Simulation summary

* chromium iron boride (CrFeB2) [I41md, #109], +2% uniaxial strain along [110]: SevenNet-l3i5 (machine-learned potential) strain energy per atom 3.509 meV atom⁻¹, uniaxial stress σ (positive in tension) 6.630 GPa